Computed values

[r2SCAN+rVV10] Q³ α-cristobalite SiO₂(101) surface (4.9 SiOH nm⁻²), loss peak (mostly the O-H stretch of hydrogen-bonded OH bonded to Si; the lower in wavenumber of 2 such) in the infrared difference spectrum (after less before, reacting groups only, field normal to the surface, 20 cm-1 line width) of the step Ge-O-H* + Hf(NMe2)4 → Ge-O-Hf(NMe2)3* + HNMe2 (earlier: GeCl4 binds at O-H and loses Cl as HCl, then H2O replaces the grafted group's Cl with OH, releasing HCl (three times)), supercell cross-section 1.6 nm² (remark: not checked against measurements; the product may have lower forms): per-cell reduction in infrared intensity IIR, from peak height as a single-line equivalent = 97 km/mol